intermetallic CaNiIn2 [Cmcm], r²SCAN geometry, a < c < b setting; r2SCAN with spin–orbit coupling + Boltzmann transport with a constant mean free path (remark: the same calculation in r2SCAN missed its lab check; a component's sign depends on the scattering that is assumed); ordinary weak-field Hall coefficient at 295 K (negative if electron-like) (field along a): -0.253 ×10⁻¹⁰ m³/C; ordinary weak-field Hall coefficient at 295 K (negative if electron-like) (field along b): 3.34 ×10⁻¹⁰ m³/C; ordinary weak-field Hall coefficient at 295 K (negative if electron-like) (field along c): -1.60 ×10⁻¹⁰ m³/C; ordinary weak-field Hall coefficient at 295 K (negative if electron-like) (averaged over directions): 0.497 ×10⁻¹⁰ m³/C